Simulation summary

formula  symmetry  method  remark  magnetic moment [μB per atom]
RbAu₄Sn₅  I4̄  r2SCAN meta-GGA  -  0.00
Rh₂PdPt  R3m  r2SCAN meta-GGA  the magnetic order is undecided  0.21
CuAlTeSe  I2₁2₁2₁  r2SCAN+D4  -  0.00
LaCuPb  P6₃/mmc  r2SCAN+rVV10  -  0.00